DFT results

With DFT-HSE06, we obtain for a Cl-for-N substitution in AlN (charge -1, spin 1/2, about Cs symmetry, nucleus: Al with 4 N at 1.83 to 1.90 Å, 5.22 Å from the atom with the most spin, mean of 4 alike) (remark: the isotropic part lacks core polarization) a principal ²⁷Al hyperfine coupling of smallest magnitude of 17.3 MHz, an intermediate-magnitude principal value of the ²⁷Al hyperfine tensor of 17.7 MHz and a principal ²⁷Al hyperfine coupling of largest magnitude of 20.3 MHz.

With DFT-HSE06, we obtain for an Al vacancy defect in α-Al2O3 (charge +2, spin 3/2, about C1 symmetry, nucleus: Al with 6 O at 1.82 to 1.99 Å, 1.94 Å from the atom with the most spin) (remark: a lower, rearranged state exists; the state is in doubt; the isotropic part lacks core polarization) a principal ²⁷Al hyperfine coupling of smallest magnitude of -7.03 MHz, an intermediate-magnitude principal value of the ²⁷Al hyperfine tensor of -8.27 MHz and a principal ²⁷Al hyperfine coupling of largest magnitude of -8.43 MHz.